{"formula": "CaTi2O4", "sg": "Cmcm", "case": "Ba substituting for Ca, 16.7% Ba", "xc": "DFT-HSE06", "density of states within about 0.4 eV of the Fermi level [states/eV per atom]": 0.038}
{"formula": "SrMg2Sn2", "sg": "Cmme", "case": "Pb-on-Sn substitution (4-fold site), 1 in 12", "xc": "DFT-PBEsol", "density of states within about 0.4 eV of the Fermi level [states/eV per atom]": 0.217}
{"formula": "Sc3ZrCo8", "sg": "R3m", "xc": "DFT-r2SCAN", "density of states within about 0.4 eV of the Fermi level [states/eV per atom]": 1.245}
{"formula": "Ca2Mg3Y", "sg": "P4/mmm", "case": "Cd-on-Mg substitution (14-fold site), 1 in 12", "xc": "GAM", "density of states within about 0.4 eV of the Fermi level [states/eV per atom]": 0.899}
{"formula": "TaNb5Mo6", "sg": "C2/m", "case": "Hf-on-Nb substitution (site 3 of 3), 1 in 10", "xc": "SG4", "density of states within about 0.4 eV of the Fermi level [states/eV per atom]": 0.807}
{"formula": "ZrNbZn6", "sg": "P4/mmm", "xc": "TM", "density of states within about 0.4 eV of the Fermi level [states/eV per atom]": 0.527}
{"formula": "La2IrIn8", "sg": "P4/mmm", "case": "neutral In-on-La antisite defect, 33-atom cell", "xc": "HSE12", "density of states within about 0.4 eV of the Fermi level [states/eV per atom]": 0.330}
{"formula": "La3Pd2Sn4", "sg": "C2/m", "xc": "vdW-DF2", "density of states within about 0.4 eV of the Fermi level [states/eV per atom]": 0.608}